At the GGA-PBE level, CrTeI [Pmmn] shows a total magnetic moment per atom of 1.00 μ_B/atom.
At the GGA-PBE level, C15 ZrCo2 [Fd-3m] shows a total magnetic moment per atom of 0.09 μ_B/atom.
According to r2SCAN+U, Rb4Cr2I7Br2 [Cmm2] (remark: the magnetic order is undecided) has a total magnetic moment per atom of 0.00 μ_B/atom.
At the r2SCAN+rVV10 level, BiInO3 [R-3] shows a total magnetic moment per atom of 0.00 μ_B/atom.
At the GGA-PBE level, LaNi2Sn2 [P4/nmm] shows a total magnetic moment per atom of 0.00 μ_B/atom.
At the GGA-PBE level, AgBiOS [P4/nmm] shows a total magnetic moment per atom of 0.00 μ_B/atom.
According to r²SCAN, ZrCrGe [Pnma] has a total magnetic moment per atom of 0.00 μ_B/atom.
At the r²SCAN level, BaPt$_3$B$_2$ [P6/mmm] shows a total magnetic moment per atom of 0.00 μ_B/atom.